Simulation summary

With HSE06 hybrid DFT, we obtain for FeCuN in #129 a mean density of states in a window of roughly ±0.2 eV centred on EF of 0.265 states/eV per atom, a spin polarization near the Fermi level of -24.20 % and a maximum local spin moment of 3.781 μ_B.

Calculations on Na2LiCe3S6 in C2/m with DFT (PBEsol) yield a heat of formation of -1.7 eV per atom.

Calculations on CsMgZn3As3 in #25 (in the unit cell of CsCdZn3As3) with r2SCAN meta-GGA (remark: without LO-TO splitting) yield an ω_max(Γ) of 308 1/cm.

With r2SCAN meta-GGA, we obtain for KLi2SbSeS3 in #8 an average distance from Se to its 3 nearest neighbors of 2.600 Å and an average distance from S to its 3 nearest neighbors of 2.478 Å.